First-principles data

Task: estimate the HSE06 result for Si dangling bond back-bonded to two Si and one O near the Al2O3/Si(001) interface (0.6 Å into the Si from interface 1, the upper (001) face of Si against Al2O3, total charge 0, reaction: Si-H + H′2 → Si-H′ + HH′) (remark: one path at one site in one model; this method missed its lab check).
Answer: forward barrier 2.10 eV, reverse barrier 2.10 eV and reaction energy (final less initial state) 0.00 eV

Q: What does optB88-vdW//rev-vdW-DF2 give for SiBr4(ads) on NbSi2(10-12) with Si termination (remark: the same calculation in rev-vdW-DF2 missed its lab check)?
A: The adsorption energy (negative if bound) is -0.63 eV and the formation energy (against HBr(g), SiH4(g) and H2(g)) is -3.72 eV.

Q: What does transition-state theory on rev-vdW-DF2//r2SCAN+rVV10 give for the reaction Ru(tmm)(CO)3 → Ru(tmm)(CO)2* + CO* (Ru(tmm)(CO)3 = tricarbonyl(trimethylenemethane)ruthenium) at a full inhibitor layer of pyridine (bound by pyridine → C5H4N* + ½ H2; 4.7 per nm²) on bare W(110) (1.48 nm² cell, gas at 10 Pa) (remark: not checked against measurements; a higher saddle may lie on the way; an unconfirmed saddle; the inhibitors move aside, over an unknown barrier; with estimated vibrations)?
A: The log10 of the net rate per site in s⁻¹, ignoring competing reactions (150 °C) is -29.4, the log10 of the net rate per site in s⁻¹, ignoring competing reactions (250 °C) is -24.4 and the log10 of the net rate per site in s⁻¹, ignoring competing reactions (350 °C) is -21.0.

Q: What does CCSD(T)//ωB97X-D3(BJ) give for the gas-phase dissociative ionization e⁻ + SnH3(SiMe3) → SnH3⁺ + SiMe3 + 2 e⁻ (remark: not checked against measurements)?
A: The thermochemical threshold energy at 0 K is 10.59 eV.